[HISS] orthorhombic GaTi₅ (Cmmm): volume = 16.5 Å³/atom
[SevenNet-l3i5+D3(BJ) (machine-learned potential)] orthorhombic PdCs₂Se₂ (Immm): energy of formation = -0.91 eV/atom